amorphous silicon oxyfluoride (SiOF) whose F atomic fraction is 7% (represented by Si₃₆F₈O₆₈), one N2 molecule | r2SCAN on r2SCAN+rVV10 geometries (remark: not checked against measurements; the glass is a bond-switching model) | median lowest-site insertion energy E_ins (5 cells, free-gas reference, negative = bound) -0.08 eV
Si₂₇C₁₈O₄₅H₅₄ model of porous organosilicate glass (SiCOH) with two methyls for every three silicon atoms, one HCl molecule | PBE0-D3(BJ) on r2SCAN+rVV10 geometries (remark: not checked against measurements; the glass is a bond-switching model) | median lowest-site insertion energy E_ins (5 cells, free-gas reference, negative = bound) -0.43 eV